* GaSn₂N (P6₃/mmc, no. 194): PET-OMAD-S (machine-learned potential) lowest zone-centre optic mode frequency (negative when imaginary) 23.46 1/cm
* ordered MgSe₀.₄Te₀.₆ (C2/m, no. 12): DFT (PBE) lowest zone-centre optic mode frequency (negative when imaginary) 37.06 1/cm
* Sn₄TaGe₃ (P3m1, no. 156): SevenNet-l3i5 (machine-learned potential) lowest zone-centre optic mode frequency (negative when imaginary) 10.42 1/cm
* GeS (R3m, no. 160), -4.5% (0001) biaxial strain: MACE-MPA-0 (machine-learned potential) (remark: doubtful: it relaxed to a cell whose proportions differ from the given one's by over 8%) lowest zone-centre optic mode frequency (negative when imaginary) 179.1 1/cm
* cubic BaZrO3 (Pm-3m), at 6 GPa: rigid-ion Morse (force field) lowest zone-centre optic mode frequency (negative when imaginary) 142.3 1/cm
* cubic ZnS, +1.5% (001) biaxial strain: DFT (PBE) lowest zone-centre optic mode frequency (negative when imaginary) 255.0 1/cm
* ordered CdSe₀.₅S₀.₅ (Pmn2₁, no. 31), biaxially strained by +1.5% in the (001) plane, cell otherwise fixed: DFT (PBE) lowest zone-centre optic mode frequency (negative when imaginary) 39.30 1/cm
* C40 CrSi₂, ε_[0001] = -1.2%, uniaxial: PET-MAD-S 1.6 (machine-learned potential) lowest zone-centre optic mode frequency (negative when imaginary) 203.1 1/cm
* TaRuAgAl (F4̄3m, no. 216): PET-OMAD-S (machine-learned potential) lowest zone-centre optic mode frequency (negative when imaginary) 108.5 1/cm
* B2 TiRu, ε_[110] = -1.2%, uniaxial: PET-OMat-S (machine-learned potential) lowest zone-centre optic mode frequency (negative when imaginary) 212.2 1/cm
* ordered RuGe₀.₂₅Si₀.₇₅ (R3, no. 146): optB88-vdW lowest zone-centre optic mode frequency (negative when imaginary) 141.2 1/cm
* WO₂ (P2₁/c, no. 14), in the unit cell of TiO₂: SevenNet-0 (machine-learned potential) (remark: doubtful: this method may have relaxed the cell to another structure than the given one) lowest zone-centre optic mode frequency (negative when imaginary) 256.8 1/cm
* CuAu-ordered GaP₀.₅As₀.₅: DFT (PBE) lowest zone-centre optic mode frequency (negative when imaginary) 88.86 1/cm
* h-BN (P63/mmc), +1.5% biaxial strain in the (0001) plane, other dimensions held: rev-vdW-DF2 lowest zone-centre optic mode frequency (negative when imaginary) 40.03 1/cm
* PbBi₂Te₄ (I4̄m2, no. 119): DFT (PBE) lowest zone-centre optic mode frequency (negative when imaginary) -65.49 1/cm
* Cs2FCl (P4/mbm): DFT (PBEsol) lowest zone-centre optic mode frequency (negative when imaginary) -25.55 1/cm
* MoSSe, sheet, +1% biaxial strain in its plane: GFN1-xTB (tight binding) lowest zone-centre optic mode frequency (negative when imaginary) 172.2 1/cm
* KLi₂BN₂ (I4/mmm, no. 139): PET-MAD-S 1.6 (machine-learned potential) lowest zone-centre optic mode frequency (negative when imaginary) 123.2 1/cm
* GaNbC₂ (P6₃mc, no. 186), in the unit cell of GaVC₂: DFT (PBEsol) lowest zone-centre optic mode frequency (negative when imaginary) 75.59 1/cm
* ordered Si₀.₅Ge₀.₅ (P3m1, no. 156), pressure: 1 GPa: GFN1-xTB (tight binding) lowest zone-centre optic mode frequency (negative when imaginary) 54.55 1/cm
* NaSnP (P6₃mc, no. 186): DFT (PBE) lowest zone-centre optic mode frequency (negative when imaginary) 32.47 1/cm
* ordered PbCl₀.₄Br₁.₆ (P4/n, no. 85), in the unit cell of Ba₅Cl₂Br₈: PET-MAD-S 1.6 (machine-learned potential) lowest zone-centre optic mode frequency (negative when imaginary) -44.11 1/cm
* TaNbC2 (P4/mmm), -0.75% uniaxial strain along [110]: PET-OMat-S (machine-learned potential) lowest zone-centre optic mode frequency (negative when imaginary) 164.8 1/cm
* La2GeBr2 (R-3m): DFT-LDA lowest zone-centre optic mode frequency (negative when imaginary) 69.19 1/cm
* SnC2O6 (C2): DFT (PBEsol) lowest zone-centre optic mode frequency (negative when imaginary) 83.89 1/cm
* ScTlTe₂ (I4/mcm, no. 140): PET-MAD-S 1.6 (machine-learned potential) lowest zone-centre optic mode frequency (negative when imaginary) 19.35 1/cm
* Cr₂Tl (I4/mmm, no. 139), +3% (001) biaxial strain: PET-MAD-S 1.6 (machine-learned potential) lowest zone-centre optic mode frequency (negative when imaginary) 60.60 1/cm
* MoAg (Cmmm, no. 65), ε_[001] = +1%, uniaxial: DFT (PBE) lowest zone-centre optic mode frequency (negative when imaginary) 56.74 1/cm
* NiAs-type NiTe, -0.5% (0001) biaxial strain: r2SCAN meta-GGA lowest zone-centre optic mode frequency (negative when imaginary) 98.77 1/cm
* In₄AlN₂As₃ (C2, no. 5): DFT (PBEsol) lowest zone-centre optic mode frequency (negative when imaginary) 65.68 1/cm
* PbTaAsO₆ (P312, no. 149): MACE-MPA-0 (machine-learned potential) lowest zone-centre optic mode frequency (negative when imaginary) 65.74 1/cm
* ordered Hf₀.₅Zr₀.₅NbW (Pmma, no. 51): PET-OMAD-S (machine-learned potential) lowest zone-centre optic mode frequency (negative when imaginary) 84.02 1/cm